Computed values

We ran PET-OMAD-S (machine-learned potential) on a neutral Ga vacancy in In2GaAlAs4 (P-4m2) (32-atom cell, μi = μi(pure element)) and found that its E_form is 2.97 eV.

When Mg2TeS (Cm) is calculated with PBEsol, the formation energy is -1.07 eV atom⁻¹.

We ran PBEsol on Al at the Ga position in Ga4NPAs2 (I-42m) (on 1 of 16 sublattice sites) and found that its calculated largest energy gap near the Fermi level is 0.217 eV and its calculated energy separation between the highest filled and lowest empty states is 0.217 eV.

We ran r2SCAN on Sr5Sn2 (001) (C2/c) (4.2-Å-thick slab) and found that its surface energy is 0.49 J m⁻².

We ran r2SCAN on Ti at the Sc position (site 2 of 2) in Sc2CdSnO6 (R3) (on 1 of 8 sublattice sites) and found that its ΔE_sub is 2.34 eV.

When the (100) surface of Tl2ZnSiTe4 (I-42m) (8.3 Å film) is calculated with LDA (remark: doubtful: it includes the strain energy of another functional's geometry), the surface energy is 0.26 J m⁻².

We ran LDA on Ta4Co3Ru5Al4 (P-43m) and found that its net magnetic moment μ is 0.10 Bohr magnetons per atom.

We ran LDA on Sc2Ni6Si (0001) (P-3m1) (21.2-Å-thick slab) and found that its calculated VBM–CBM gap is 0.00 eV.

We ran HSE06+D3(BJ) on a sheet of ZrSHBr (R3m) (4 layers) (remark: doubtful: the run may have ended in a false, metastable or unconverged electronic or spin state) and found that its calculated direct band gap is 0.540 eV.

When La5SnTe4 (110) (I4/m) (14.4-Å-thick slab) is calculated with HSE03 (remark: doubtful: it includes the strain energy of another functional's geometry), the surface energy is 0.57 J m⁻².

We ran PBEsol on HfZr3VN5 (I4mm) (remark: not the ground state) and found that its cell volume per atom is 11.2 Å3/atom.

When Al at the Ga position (2-fold site) in CoGa5 (I4/mcm) (on 1 of 20 sublattice sites) is calculated with HSE06, the ΔE_sub is -0.21 eV.

We ran PBEsol on Zr6PtPd (100) (I4/mmm) (4.7-Å-thick slab) and found that its surface energy is 1.68 J m⁻².

We ran LDA on neutral O in an interstitial position in HfMoPt4Si6 (Pm) (24-atom cell, μi = μi(pure element)) (remark: doubtful: it includes the strain energy of another functional's geometry) and found that its E_form is -2.36 eV.

When substitutional Hg in hcp Al (P63/mmc) (on 1 of 48 sublattice sites) is calculated with PBEsol, the ΔE_sub is 0.52 eV.

When Lu substituting for La in NaLaC2O6 (Pmc21) (1 in 4) is calculated with HSE06 (remark: doubtful: the cell isn't fully relaxed), the calculated largest energy gap near the Fermi level is 6.572 eV and the calculated energy separation between the highest filled and lowest empty states is 6.572 eV.

We ran r2SCAN on Cs3Na3As2 (R-3m) (remark: doubtful) and found that its direction-averaged hole mass mh (harmonic mean) is 1.751 m₀.

When neutral O in an interstitial position in VW2TaS8 (P3m1) (cell size N_atoms = 36) is calculated with rVV10, the average DOS within approximately ±0.4 eV of the Fermi level is 0.313 states/eV per atom, the spin polarization near the Fermi level is -15.62 %, the cell spin magnetic moment is 2.962 μB and the maximum site-projected spin moment is 0.808 μB.

When Cs2LaAgI6 (10-10) (P-3m1) (14.5-Å-thick slab) is calculated with HSE06, the ionization potential is 5.74 eV.

We ran PBEsol on the (100) surface of Pd2Al (Pnma) (8.1 Å film) and found that its surface energy is 1.89 J m⁻².

We ran GAM on a neutral O vacancy in Ca3InO (Pm-3m) (cell size N_atoms = 35) and found that its average DOS within approximately ±0.4 eV of the Fermi level is 0.540 states/eV per atom.

We ran PBEsol on a neutral Au-on-Rh antisite defect in RhAu2Zn3 (P4/mmm) (24-atom cell, μi = μi(pure element)) and found that its E_form is 0.54 eV.

When Sn substituting for Al in Ag2ZnAlTe4 (I-4) (1 in 4) is calculated with WC (remark: doubtful: it includes the strain energy of another functional's geometry), the ΔE_sub is 0.34 eV.

When KSnH (Ama2) is calculated with PBEsol, the bulk modulus B0 is 16 GPa.

When K4NaAt5 (11-20) (R-3m) (7.5-Å-thick slab) is calculated with HSEsol, the calculated direct band gap is 3.435 eV.

We ran r2SCAN on Re2SSeTe2 (P-1) and found that its electron band mass is 1.36 m₀.

We ran r2SCAN on YCu4 (001) (I4/mmm) (8.9-Å-thick slab) and found that its average DOS within approximately ±0.2 eV of the Fermi level is 0.547 states/eV per atom.

When a neutral Al-on-P antisite (site 4 of 4) in In5AlP4As2 (Pm) (24-atom cell, from the pure elements) is calculated with HSE06 (remark: doubtful: it includes the strain energy of another functional's geometry), the E_form is 3.27 eV.

We ran HSEsol on a free-standing 2D crystal of MnAsS4 (C2/m) (1L) and found that its average DOS within approximately ±0.2 eV of the Fermi level is 0.142 states/eV per atom, its spin polarization near the Fermi level is -8.48 % and its maximum site-projected spin moment is 3.133 μB.

When MgZn3Bi2Sb2N8 (P1) is calculated with MACE-MPA-0+D3(BJ) (machine-learned potential) (remark: doubtful: it relaxed to a cell whose proportions differ from the given one's by over 8%), the bulk modulus B0 is 125 GPa.

When a neutral Cu-on-Sn antisite defect (3-fold site) in ZrCuSn (P31m) (27-atom cell, μi = μi(pure element)) is calculated with MACE-MPA-0 (machine-learned potential), the E_form is 0.77 eV.

We ran AM05 on Sn6Te5 (C2/m) (remark: doubtful: it includes the strain energy of another functional's geometry) and found that its formation energy is -0.14 eV atom⁻¹.